DFT results

Q: What does r²SCAN give for YNb$_4$Mn$_2$Fe$_6$ (P6/mmm)?
A: The E$_{form}$ is 0.02 eV per atom.

Experimentally, KBe2(BO3)F2 (R32) has a density of 2.41 g/cm³ (single crystal).
Q: What does PBEsol give for KBe2(BO3)F2 (R32)?
A: The density ρ is 2.39 g/cm3.

Task: estimate the r²SCAN result for Sr$_3$Cu$_2$Cr$_2$O$_5$S$_2$ (I4/mmm).
Answer: maximum local magnetic moment 2.20 μ_B, magnetisation μ$_{0M}$ 0.00 T and FM stabilisation energy against the most favourable competing order -94 meV per magnetic atom

Task: estimate the HSE06 result for Rb$_3$V$_3$O$_8$ (P-3m1).
Answer: calculated bandgap energy 2.79 eV

Task: estimate the r²SCAN result for AgCdVO$_4$ (I-4).
Answer: E$_{form}$ -1.66 eV per atom

Task: estimate the HSE06 result for beta-strontium hafnium sulfide.
Answer: calculated bandgap energy 2.31 eV

Q: What does r²SCAN give for Gd2Hf5B10C3 (Cmmm)?
A: The maximum local magnetic moment is 6.83 μ_B, the magnetisation μ$_{0M}$ is 0.71 T, the magnitude of the spin polarisation of the Fermi-level density of states is 19 % and the FM stabilisation energy against the most favourable competing order is 0.0 meV per magnetic atom.

Task: estimate the PBEsol+U+V (each end's U and V by linear response) result for Na2NiFeO4 (P-1) (element: Na).
Answer: V$_{avg}$ for 100% Na extraction from PBEsol+U+V 4.05 V